Simulation summary

* substitutional Pt at a top-layer Ru site of Al/Ru-terminated RuAl(110): r²SCAN+rVV10 on rescaled rev-vdW-DF2 geometries (remark: the same calculation in rev-vdW-DF2 missed its lab check on pure metals; the slab may have a lower magnetic state) substitution energy (Pt taken from solid Pt, Ru returned to solid Ru) -1.78 eV, segregation energy (from the like site 4.2 Å deep, negative if this site is favored) -0.32 eV
* wz-GaN with a cation-site Dy concentration of 25%, fully relaxed, one Ga36Dy12N48 SQS, uniform switching through the layered hexagonal (P6_3/mmc) structure: DFT-PBEsol (remark: not checked against measurements) switching barrier 293.7 meV per formula unit, energy of the reversed state relative to the start, with the dopants left in place 8.4 meV per formula unit, spontaneous polarization (half the charge switched along c) 114.1 μC/cm²